Compound & Symmetry & Theory & Bader volume averaged over Y sites [Å³] & Bader volume averaged over Ti sites [Å³] & Bader volume averaged over Co sites [Å³] \\
\hline
YTi2Co9 & #166 & r²SCAN & 13.7 & 10.7 & 13.4 \\